DFT results

r2SCAN+rVV10 with HSE06 band edges predicts that F_Te in defect chalcopyrite CdAl2Te4 (I-4) (under the most favorable growth conditions for the defect) has an E_form at the VBM (q = +1) of 0.66 eV, an E_form at the VBM (q = 0) of 2.41 eV and an E_form at the VBM (q = -1) of 3.53 eV.
r2SCAN predicts that Y5Ni2Bi(1 0 1) surface (I4/mcm) (outermost layer a half-occupied layer of Y, subsurface Y and Ni) has a work function φ of 2.82 eV.